Calculated properties

HSE06 run on InTaO₄ (P4/m) finished: calculated E_gap = 4.94 eV